Computed values

compound & symmetry & theory & ΔEf [eV per atom] \\
\hline
ZrIrTe & No. 129 & r²SCAN+rVV10 & -0.8 \\